Calculated properties

crystal & space group & case & functional & remark & result \\
\hline
Cu₅Ge & R32, rhombohedral & Nᵢ×, 24-atom supercell & r2SCAN & - & density of states within about 0.4 eV of the Fermi energy 0.273 states/eV per atom \\
CsZn4As3 & P4/mmm & Rb substituting for Cs, 1 in 4 & r2SCAN+SOC & doubtful: it includes the strain energy of another functional's geometry & substitution energy 0.13 eV \\
CaCl₂ & - & film, in (101) orientation,, ~14 Å thick, outermost Cl replaced by F & HSE06 & - & ionisation energy 6.80 eV \\
Au₃CuGa₂ (001) surface & Pmmn, orthorhombic & 10.8 Å thick & GAM & - & WF 4.33 eV \\